[HSE06-D3(BJ)//r2SCAN+rVV10] amorphous Al2O3 with 7.2 OH/nm², tricarbonyl(cycloheptatriene)molybdenum adsorbed on a full inhibitor layer of bis(dimethylamino)dimethylsilane (bound by SiMe2(NMe2)2 + H* → SiC4H12N* + C2H7N; 1.8 per nm²), less one molecule per cell,, 1.11 nm² surface unit cell (remark: not checked against measurements; includes a rearrangement of the surface; one patch of a glass that a learned potential made; the slab has a lower form): energy change on adsorption of the intact molecule (negative if bound) = -1.12 eV
[HSE06 on r2SCAN geometries] InGaZnO4 (amorphous), In atom (bonded to 6 O; 3.79 Å from the defect) at an O vacancy holding one H (charge +1; as H on metal; the missing O was bonded to 3 In and 1 Ga; nearest metals Ga at 1.9 Å, In at 2.2 Å, In at 2.4 Å, In at 2.6 Å and Ga at 3.6 Å) (remark: such values missed their lab check, which had only other elements; a learned potential made the glass): C_Q (e²qQ/h) of ¹¹⁵In = 175 MHz
[r2SCAN+rVV10] monoclinic Hf0.5Zr0.5O2, space group P21/c, with Ge substituted on 25% of the cation sublattice, σ = 0, single SQS configuration, Hf12Zr12Ge8O64 (remark: not checked against measurements; the monoclinic phase is strongly distorted): theoretical bandgap energy (counting any defect levels) = 3.90 eV
[PBEsol] polar orthorhombic (Pca21) ZrO2 with In on 6.25% of the cation sites and compensating vacancies on 1.56% of the O sites, stress-free, one quasi-random Zr30In2O63 cell, single domain, axis 1 the long one and 3 along the polarization as counted from fluorite (remark: not checked against measurements): elastic constant C11 = 348 GPa, elastic constant C22 = 365 GPa, elastic constant C33 = 365 GPa, elastic constant C23 = 127 GPa, elastic constant C13 = 113 GPa, elastic constant C12 = 143 GPa